With RPBE//rev-vdW-DF2, we obtain for *CH₂CHCH → *CH₂CHC + *H over Pt(111) a forward activation barrier from the adsorbed reactant of 0.57 eV.
Calculations on an O atom (bonded to 3 In and 1 Ga; 3.88 Å from the defect) at an O vacancy (charge +2; the missing O was bonded to 3 In and 1 Ga; nearest metals In at 2.0 Å, In at 2.0 Å, Ga at 2.2 Å, In at 2.6 Å and Ga at 3.7 Å) in amorphous In-Ga-O with In:Ga = 3:1 with r²SCAN (remark: not checked against measurements; a learned potential made the glass; without the cell's charged background, about 0.2 eV higher per unit of positive charge; with the core hole its sign may differ) yield an O 1s binding energy shift without final-state effects, relative to the O average in the defect-free film of 0.81 eV and a change in the atom's initial-state O 1s binding energy on introducing the defect of -0.15 eV.
With HSE06 on r2SCAN geometries, we obtain for an O atom (bonded to 2 In, 1 Ga and 1 Zn at 1.98 to 2.25 Å) in amorphous indium gallium zinc oxide with an atomic ratio of In:Ga:Zn = 3:2:1 (defect-free, quenched sample 5) (remark: such values missed their lab check; a learned potential made the glass; the sign means little, as η is near 1) an oxygen-17 quadrupolar coupling C_Q of -2.13 MHz.
With r²SCAN, we obtain for AlP (F-43m) with Be on 6.25% of the Al sites (1.5×10²¹ cm⁻³) (periodic array of neutral dopants, at the undoped r2SCAN lattice, site symmetry -43m) (remark: not checked against measurements) a mean radius R1 of the first coordination shell of Be of 2.239 Å, a shift of Be away from its nominal lattice site of 0.00 Å and a mean bond distance between the atom to be replaced and its first neighbours in the perfect host crystal of 2.372 Å.
Calculations on an O atom (bonded to 1 In and 2 Ga; 2.44 Å from the defect) at interstitial H (charge +1; as a hydroxyl; nearest metals Ga at 2.4 Å, Ga at 2.6 Å, Ga at 2.9 Å, Ga at 2.9 Å and In at 3.1 Å) in amorphous In-Ga-O with In:Ga = 1:5 with LAK on r2SCAN geometries (remark: such values missed their lab check; a learned potential made the glass; includes a lasting rearrangement of the glass) yield an oxygen-17 quadrupolar coupling C_Q of 4.27 MHz.
With PBEsol on HSE06 geometries, we obtain for Fe(Ga)-In(Ga) in wurtzite GaN (charge 0, spin 5/2, about Cs symmetry, nucleus: Ga with 4 N at 1.94 to 1.95 Å, 3.24 Å from the atom with the most spin, mean of 2 alike) a nuclear quadrupole coupling constant (NQCC) of gallium-69 of -3.97 MHz and an atomic spin population (Voronoi partitioning) of 0.014 electrons.
Calculations on a Ga vacancy near the interface of SiO2 on the polar faces of Al0.25Ga0.75N (0.8 Å into the Al0.25Ga0.75N from interface 1, the metal face, (0001), of Al0.25Ga0.75N against SiO2, at a site bonded to 3 N + 1 O) with HSE (remark: one site in one model; a metastable level; includes a wider rearrangement of the stack; this method missed its lab check; includes rebonding) yield a trap energy ET − Ev in Al₀.₂₅Ga₀.₇₅N band-edge reference, vertical transition 0 → +1 of 0.20 eV, a reorganisation energy released in charge state +1 after vertical charge transition from 0 of 2.06 eV and a ΔQ between the relaxed geometries of charge states +1 and 0 of 26.3 amu^½ Å.
With transition-state theory on rev-vdW-DF2, we obtain for a single In adatom on bare tetragonal W2N(001), of the β-Mo2N type (remark: the same calculation in r2SCAN+rVV10 missed its lab check on barriers; the surface is metastable, as it has a lower form) a k_hop per path along the easiest direction (T = 25 °C) of 34 s⁻¹, a k_hop per path along the easiest direction (T = 100 °C) of 5500 s⁻¹, a k_hop per path along the easiest direction (T = 250 °C) of 1.9e+06 s⁻¹ and a k_hop per path along the easiest direction (T = 400 °C) of 4.7e+07 s⁻¹.
Calculations on a Zn atom (bonded to 5 O; 3.38 Å from the defect) at an O vacancy (charge 0; the missing O was bonded to 2 In and 2 Zn; nearest metals In at 1.5 Å, Zn at 2.0 Å, In at 2.5 Å, Zn at 2.5 Å and Zn at 3.3 Å) in amorphous In-Zn-O with In:Zn = 1:5 with r²SCAN (remark: such values missed their lab check; a learned potential made the glass; includes a lasting rearrangement of the glass) yield a C_Q(⁶⁷Zn) of -21.1 MHz and a quadrupolar asymmetry parameter ηQ of 0.49.
With optB88-vdW//rev-vdW-DF2, we obtain for the elementary step CH₃OH* → CH₃O* + H* on CO-covered Ir(211) with 9.1 preadsorbed CO per nm² (1.09 nm² cell) (remark: the same calculation in rev-vdW-DF2 missed its lab check on clean surfaces' barriers) a forward activation barrier from the adsorbed reactant of 0.83 eV, a transition-state energy relative to the separately adsorbed products of 0.37 eV and a ΔΔE_TS (covered − clean, each vs. gas phase) of 0.52 eV.
With ωB97M-V//ωB97X-D3(BJ), we obtain for the gas-phase oxygen transfer Ru(CH3)Cp(CO) + N2O → RuO(CH3)Cp(CO) + N2 (remark: spin-contaminated) a quantum tunnelling correction factor at 100 °C from the Eckart model for the singlet pathway's highest transition state of 2.1, a quantum tunnelling correction factor at 200 °C from the Eckart model for the singlet pathway's highest transition state of 1.6, a quantum tunnelling correction factor at 300 °C from the Eckart model for the singlet pathway's highest transition state of 1.3 and a quantum tunnelling correction factor at 400 °C from the Eckart model for the singlet pathway's highest transition state of 1.2.
Calculations on the gas-phase dissociation SbMe2(NHtBu)⁺ → SbMe2 + NHtBu⁺ (rearranged) with ωB97M-V//ωB97X-D3(BJ) (remark: not checked against measurements) yield an energy change on dissociation at 0 K of 0.03 eV.
With HSE, we obtain for Ga(Al)-V(Al) in wurtzite AlN (net spin 1 μB at charge -2 and 0 μB at charge -3, in a metastable form at charge -2) a trap level Et − Ev (3-/2-) of 2.84 eV and a trap depth Ec − Et (3-/2-) of 2.75 eV.
With ωB97M-V/SMD//B3LYP-D4 with 12 explicit outer waters, we obtain for the ionization equilibrium [Co(C₂O₄)(H₂O)₄]⁺ ⇌ H⁺ + [Co(C₂O₄)(OH)(H₂O)₃] in aqueous media (ligand, in any protonation state: oxalate) (remark: this method missed its lab check; the method's mean absolute error on like measurements is 1.6 log units) an acidity constant pK_a at 25 °C of 5.3 and a ΔrG° at 25 °C of 30.2 kJ mol⁻¹.
Calculations on Ti on Hf's site next to a vacancy of O in monoclinic HfO2 [P21/c] (on the O site with 4 Hf neighbours at a mean 2.20 Å, net spin 1 μB at charge -1 and 2 μB at charge -2) with DD-r2SCAN + one-dimensional multiphonon theory with HSE06 coupling (remark: from an extrapolated curve; such values missed their lab check badly, and real capture can be far faster) yield an electron capture cross-section σn at 300 K via direct multiphonon emission, defect charge q = -1 before capture of 4e-17 cm².
Calculations on the gas-phase reaction Ag(C5Me5) → Ag + C5Me5 with a collision-limit estimate on r2SCAN-D4//PBE0-D3(BJ) (remark: not checked against measurements) yield an upper limit of log10 k∞ (k∞ in s⁻¹) at 200 °C of 4.1, an upper limit of log10 k∞ (k∞ in s⁻¹) at 300 °C of 6.2 and an upper limit of log10 k∞ (k∞ in s⁻¹) at 400 °C of 7.7.
With HSE06 on r2SCAN geometries, we obtain for an O atom (bonded to 3 In and 1 Ga; 3.56 Å from the defect) at an O vacancy with one H 2.4 Å away (charge -1; as H on metal; the missing O was bonded to 1 In and 2 Ga; the metals nearest to the vacant site are Ga at 1.3 Å, In at 1.9 Å, Ga at 2.2 Å, Ga at 3.6 Å and In at 3.6 Å) in amorphous In-Ga-O with In:Ga = 1:1 (remark: such values missed their lab check; a learned potential made the glass; metals trap two of the electrons, and in HSE06 such forms are almost never as stable as charge +1) an oxygen-17 quadrupolar coupling C_Q of 1.92 MHz.
With r2SCAN+rVV10//rev-vdW-DF2, we obtain for the Si₂Cl₆* → SiCl₂SiCl₃* + Cl* step on Si-terminated NbSi₂(10-12) at a N(CH₃)₂ precoverage of 3.3 nm⁻² (1.53 nm² cell) (remark: the same calculation in rev-vdW-DF2 missed its lab check on clean surfaces' barriers; an adsorbed state may be short-lived; the layer rearranges into a higher form than its reference, and a lower one may exist; the search may have missed a lower arrangement of the layer; getting through the layer probably has a higher barrier) a forward activation barrier from the adsorbed reactant of 0.03 eV.
With LAK on r2SCAN geometries, we obtain for an O atom (bonded to 3 Ga; 3.90 Å from the defect) at an O vacancy holding one H (charge -1; as H on metal; the missing O was bonded to 3 Ga; nearest metals Ga at 1.6 Å, Ga at 2.1 Å, Ga at 2.9 Å, In at 3.1 Å and In at 3.4 Å) in amorphous In-Ga-O with In:Ga = 1:2 (remark: such values missed their lab check; a learned potential made the glass; metals trap two of the electrons, and in HSE06 such forms are almost never as stable as charge +1; includes a lasting rearrangement of the glass) an oxygen-17 quadrupolar coupling C_Q of 5.16 MHz.
Calculations on an O atom (neighbours Ga at 1.89 Å (which has 5 O), Zn at 2.01 Å (4 O), In at 2.20 Å (5 O), In at 2.21 Å (5 O); 2.87 Å from the defect) at an O vacancy with one H 2.9 Å away (charge 0; as H on metal; the missing O was bonded to 3 In; the metals nearest to the vacant site are In at 2.1 Å, In at 2.5 Å, In at 2.6 Å, Ga at 2.7 Å and Ga at 3.1 Å) in amorphous indium gallium zinc oxide with an atomic ratio of In:Ga:Zn = 2:1:3 with LAK on r2SCAN geometries (remark: not checked against measurements; a learned potential made the glass; the structure isn't a minimum in HSE06; it may ionize in a larger cell; this form is never the stable one in HSE06) yield an isotropic component of the ¹⁷O hyperfine tensor of -62.1 MHz, a smallest-magnitude principal value of the ¹⁷O hyperfine tensor of -51.3 MHz, an intermediate-magnitude principal component of the oxygen-17 hyperfine interaction of -51.7 MHz and an oxygen-17 principal hyperfine parameter A of largest magnitude of -83.3 MHz.
Calculations on an isolated 2.29 nm thick (100) slab of ZrN [Fm-3m] (10 atomic layers, 300 K, current along [001]) with PBEsol + non-self-consistent spin-orbit coupling on rescaled r2SCAN geometries (remark: not checked against measurements) yield a ballistic conductance divided by width (Gb/W) of 28.8 G₀/nm, a ballistic Landauer conductance per cross-sectional area G/A of 0.982 ×10¹⁵ S/m², a specific ballistic conductance (G/A) divided by its bulk value of 0.933 and a conductivity relative to bulk at the same constant relaxation time of 0.839.
With PBEsol (partly with r2SCAN force constants) + T-matrix and Boltzmann transport, we obtain for interstitial C in BN [F-43m] (charge -1, 1 unpaired electron, no free-carrier scattering, 1e20 defects/cm³) (remark: the same calculation in r2SCAN missed its lab check on dopants that give free carriers; the defect's scattering is probably a little low; leaves out scattering by the defect's spin or reorientation; from a small supercell, whose images affect the defect strongly) a lattice thermal conductivity suppression (1 − κL/κL,0) at 300 K of 56 % and a thermal resistivity increment ΔW (300 K) of 1.5 m K/kW.
Calculations on a Zn atom (bonded to 4 O at 1.92 to 2.07 Å) in amorphous In-Zn oxide (In:Zn = 2:1) (defect-free, quenched sample 8) with HSE06 on r2SCAN geometries (remark: such values missed their lab check; a learned potential made the glass) yield a C_Q(⁶⁷Zn) of 18.3 MHz.
With ωB97M-V/C-PCM//B3LYP-D4 with no outer waters and a literature proton hydration energy, we obtain for the aqueous half-reaction [Cu(NH3)2(H2O)4]³⁺ + e⁻ ⇌ [Cu(NH3)2(H2O)4]²⁺ (remark: the same calculation in ωB97M-V/SMD missed its lab check) a standard electrode potential vs SHE of 3.82 V.
Calculations on the reaction Ga(C2H5)3(g) → Ga(C2H5)2* + C2H5* (dissociative adsorption; Ga(C2H5)2 goes to the As atom and C2H5 to the Ga atom) at two top atoms that face each other across a trough (bare Ga and bare As) on clean GaAs (110) facet (1.35 nm² cell) with HSE06-D3(BJ)//r2SCAN+rVV10 (remark: r2SCAN+rVV10 missed its lab check on barriers) yield an activation energy from the adsorbed state of 0.02 eV, an apparent activation energy (TS relative to the separated reactants) of -1.50 eV, an energy barrier of the reverse step of 0.20 eV and an energetic span δE, max(Ej − Ei) with state j after state i of 0.02 eV.
Calculations on the gas-phase reaction between W(CH₃)₆ and atomic O yielding W(CH₂)(CH₃)₅ and OH by abstraction with ωB97X-D3(BJ) (remark: a species has a lower, rearranged form) yield a change in entropy from reactants to products at 298 K and 1 bar of 47.3 J/(mol K) and a ΔZPE of reaction of -15.7 kJ mol⁻¹.
Calculations on the etch step (*N)2(*NH)SiH + HF(g) → (*N)2(*NH)SiF + H2(g) (HF replacing H) on (0001)-oriented β-Si₃N₄ covered by NH₂ and NH species at respective areal densities of 6.0 and 6.0 per nm² (1.50 nm² cell) with transition-state theory on r2SCAN+rVV10 (remark: this method missed its lab check on barriers) yield a log₁₀[k(25 °C)/s⁻¹] for reaction from the adsorbed complex of -16.9, a log₁₀[k(250 °C)/s⁻¹] for reaction from the adsorbed complex of -4.0 and a log₁₀[k(600 °C)/s⁻¹] for reaction from the adsorbed complex of 2.9.
Calculations on He trapped at a vacancy of N in TaN [P-62m] (He next to 3 Ta and 1 N) with PBEsol on rescaled r2SCAN geometries (remark: not checked against measurements) yield an Eb of interstitial He to the vacancy (no ZPE, Eb > 0 for attraction) of 1.09 eV and a zero-point-corrected vacancy binding energy E_bind of interstitial He (ZPE from r2SCAN, positive when binding is favorable) of 1.15 eV.
With PBEsol on rescaled r2SCAN geometries, we obtain for an added chlorine atom in amorphous Ir₄₅Ta₅₅ (mean over cells, without zero-point energy) (remark: not checked against measurements; an unconverged hop may be higher; for H in metallic glasses such barriers are mostly above the measured ones; a learned potential made the glass) a per-atom permeation barrier relative to gaseous Cl₂ of 3.06 eV.
With HSE, we obtain for Cu(Zn)-Liᵢ in wurtzite ZnO [P6₃mc] (charge +1, spin 1/2, about C1 symmetry, nucleus: O with 4 Zn at 1.96 to 1.98 Å, 4.87 Å from the atom with the most spin) a Fermi contact hyperfine coupling a_iso of ¹⁷O of -1.27 MHz, an axial component of the ¹⁷O hyperfine tensor, (A∥ − A_iso)/2 of -0.63 MHz, a nuclear quadrupole coupling constant of ¹⁷O of -0.37 MHz, an electric field gradient asymmetry parameter of 0.37, an atomic spin population (Voronoi partitioning) of 0.003 electrons and a p contribution to the site's PAW-sphere spin magnetisation of 0.003 electrons.
With optB88-vdW//rev-vdW-DF2, we obtain for the decomposition of chemisorbed or physisorbed SiF₄ to surface-bound SiF₃ and F on Co/Si-terminated CoSi₂(110) (remark: the same calculation in rev-vdW-DF2 missed its lab check) a forward activation barrier from the adsorbed reactant of 0.91 eV and a transition-state energy relative to the gas-phase reactant of 0.62 eV.
Calculations on the band of the in-plane vibration of H bonded to three Rh (the higher in wavenumber of 2 such; 5 modes per cell) at the reacting site before the step SiH3* → SiH2* + H* (earlier: SiH4 dissociates at its bond to H) on bare Rh(111) (1.0 nm² cell) with rev-vdW-DF2 (remark: such values missed their lab check in r2SCAN+rVV10; two H had left the Si atom beforehand, which the equation doesn't show) yield an ω_harm (intensity-weighted mean) of 726 cm⁻¹.